Simulation summary

At the r²SCAN level, the Y$_3$Au/a-HfO$_2$ interface (remark: a learned potential made the glass; this method failed a lab check: effective work function on HfO₂) shows a gate electrode EWF of 3.23 eV.

According to r²SCAN+rVV10 with HSE06 band edges, cubic RbF(100) on tetragonal Bi$_2$O$_2$Se(112) has a ΔE$_v$ (RbF relative to Bi$_2$O$_2$Se) of -3.53 eV and a ΔE$_c$ (RbF relative to Bi$_2$O$_2$Se) of 3.26 eV.

According to r²SCAN+rVV10 with HSE06 band edges, hexagonal BN(0001) on cubic ZrO$_2$(111) has a ΔE$_v$ (BN relative to ZrO$_2$) of 2.03 eV and a ΔE$_c$ (BN relative to ZrO$_2$) of 2.55 eV.

At the r²SCAN with HSE06 band edges level, the GaP(100)–Ru interface (remark: this method failed a lab check: a barrier's change between two contacts on one III–V crystal; this method failed a lab check: a barrier's change between two nitrides or other such compounds on Si or Ge) shows an n-type SBH of 1.26 eV and a p-type SBH of 0.973 eV.

At the r²SCAN+rVV10 level, a tetragonal SnO(001)/cubic CdS(100) junction shows a work of separation of 0.293 J/m2, a minimum atom–atom distance between film and substrate of 3.09 Å and an interfacial dipole shift of -0.808 eV.

According to r²SCAN+rVV10, a hexagonal GaS(0001)/TiO$_2$(100) [P4$_2$/mnm] junction has a work of separation of 0.243 J/m2, a minimum atom–atom distance between film and substrate of 3.14 Å and an interfacial dipole shift of -0.0527 eV.

According to r²SCAN+rVV10, an orthorhombic CrB(111)/cubic ZnS(110) junction (remark: this method failed a lab check: work of separation) has a work of separation of 1.04 J/m2.

According to r²SCAN+rVV10, P63/mmc Re(0001) on Pm-3m HfIr3(111) has a work of separation of 6.19 J/m2, a minimum atom–atom distance between film and substrate of 2.64 Å and a contact potential difference of 0.0993 eV.

According to r²SCAN+rVV10 with HSE06 band edges, cubic MgS(100) on monoclinic TaON(100) has a ΔE$_v$ (MgS relative to TaON) of 0.390 eV and a ΔE$_c$ (MgS relative to TaON) of 1.15 eV.

At the r²SCAN+rVV10 level, a cubic Mo(111)/hexagonal Cr$_2$AlC(0001) junction shows a work of separation of 4.57 J/m2, a minimum atom–atom distance between film and substrate of 2.31 Å and a contact potential difference of -0.720 eV.

According to r²SCAN, the InGaAs$_2$(110)–Cu interface has an interfacial energy σ of 1.06 J/m2.

According to DFT-LDA, TmNi2RuBe2 (Cmmm) has a density of 9.38 g/cm^3, an energy relative to competing phases of 31 meV/atom and a DOS at the Fermi level of 0.55 per eV per atom.

According to r²SCAN+rVV10 with HSE06 band edges, Fm-3m MgS(100) on R-3c InF3(10-11), fit 2 has a ΔE$_v$ (MgS relative to InF$_3$) of 3.76 eV and a ΔE$_c$ (MgS relative to InF$_3$) of 1.15 eV.

According to r²SCAN+rVV10 with HSE06 band edges, tetragonal CoF$_2$(100) on cubic Si(111), fit 3 has a ΔE$_v$ (CoF$_2$ relative to Si) of -2.42 eV and a ΔE$_c$ (CoF$_2$ relative to Si) of 1.43 eV.

According to r²SCAN+rVV10, a trigonal Ge$_2$Sb$_2$Te$_5$(0001)/orthorhombic Y$_3$TaO$_7$(110) junction has a work of separation of 0.398 J/m2, a minimum atom–atom distance between film and substrate of 2.80 Å and an interfacial dipole shift of -0.194 eV.

At the a dielectric-dependent hybrid+SOC level, the interface of β-Al$_{0.25}$In$_{0.25}$Ga$_{1.5}$O$_3$ with β-Ga$_{0.75}$Al$_{1.25}$O$_3$ on a (010) β-Ga$_2$O$_3$ substrate shows a ΔE$_c$ (β-Ga0.75Al1.25O3 relative to β-Al0.25In0.25Ga1.5O3) of 1.30 eV, a calculated energy gap of β-Al$_{0.25}$In$_{0.25}$Ga$_{1.5}$O$_3$ of 5.02 eV and a calculated energy gap of β-Ga0.75Al1.25O3 of 6.37 eV.

At the r²SCAN+rVV10 level, a cubic KMgF$_3$(100)/orthorhombic AgCuS(010) junction shows a work of separation of 0.309 J/m2, a minimum atom–atom distance between film and substrate of 2.62 Å and an interfacial dipole shift of 0.377 eV.

According to r²SCAN+rVV10 with HSE06 band edges, cubic NaCl(100) on cubic InP(100) has a ΔE$_v$ (NaCl relative to InP) of -2.91 eV and a ΔE$_c$ (NaCl relative to InP) of 2.39 eV.

At the r²SCAN+rVV10 level, β-gallia-structured Ga$_2$O$_3$(100) with a Sb(0001) overlayer shows an interface spacing of 3.20 Å.

At the r²SCAN+rVV10 with HSE06 band edges level, the cubic Pt(100)/cubic CaS(100) contact (remark: this method failed a lab check: a barrier's change between two metals on one substrate) shows an n-type SBH of 1.38 eV and a p-type SBH of 2.02 eV.

According to r²SCAN+rVV10, a rhombohedral Bi(01$\bar{1}$2)/orthorhombic AlGaN$_2$(100) [wurtzite (11-20)] junction has a minimum atom–atom distance between film and substrate of 2.83 Å and an interfacial dipole shift of -0.555 eV.

According to r²SCAN+rVV10 with HSE06 band edges, TiAl(101) on CaTiO3(100) (orthorhombic perovskite structure) has an n-type SBH of 0.0131 eV.

At the r²SCAN+rVV10 level, C-terminated Ti$_3$AlC(001) with a Cr(110) overlayer shows a work of separation of 3.70 J/m2, an adhesion work (no more than twice the surface energy of the metal) of 3.70 J/m2 and an interface spacing of 1.68 Å.

According to r²SCAN+rVV10 with HSE06 band edges, the hexagonal WN(10$\bar{1}$0)/tetragonal ZrO$_2$(001) contact, fit 2 (remark: this method failed a lab check: a barrier's change between two metals on one substrate) has an n-type SBH of 1.95 eV and a p-type SBH of 3.74 eV.